DFT results

Within HSE06, the hafnium-hafnium pair (Hf_Al–Hf_Al) in AlN (charge -1, spin 1/2, about Cs symmetry, nucleus: Al with 4 N at 1.85 to 1.91 Å, 3.34 Å from the atom with the most spin, mean of 2 alike) (remark: the isotropic part lacks core polarization) is found to have a principal ²⁷Al hyperfine coupling of smallest magnitude of 3.71 MHz, a principal ²⁷Al hyperfine coupling of second-largest magnitude of 4.28 MHz and a largest-magnitude principal value of the ²⁷Al hyperfine tensor of 4.87 MHz.
The vacancy-hydrogen pair (Va_O–Hᵢ) in θ-Al₂O₃ [No. 12] (charge 0, spin 1/2, on the O site with 3 Al at a mean 1.79 Å, about Cs symmetry, nucleus: Al with 1 H at 1.72 Å and 5 O at 1.85 to 2.01 Å, 3.37 Å from the atom with the most spin) was studied in HSE06 (remark: this charge is never the stable one; the isotropic part lacks core polarization), where its principal ²⁷Al hyperfine coupling of smallest magnitude equals 224 MHz, its principal ²⁷Al hyperfine coupling of second-largest magnitude equals 224 MHz and its largest-magnitude principal value of the ²⁷Al hyperfine tensor equals 266 MHz.